Simulation summary

[r2SCAN] rhombohedral silver bismuthate (AgBiO3) (No. 148), +1.2% uniaxial strain along [0001]: electronic density of states near the Fermi level (within about 0.2 eV) = 0.619 states/eV per atom, elastic strain energy = 0.305 meV per atom, uniaxial stress σ (positive in tension) = 0.619 GPa